Computed values

compound & space group & theory & density [g/cc] & decomposition energy (negative if stable) [meV atom⁻¹] & cohesion energy [eV atom⁻¹] \\
\hline
magnesium cadmium tin phosphide (MgCdSn2P4) & I-4, #82 & r2SCAN meta-GGA & 4.09 & -1 & 3.15 \\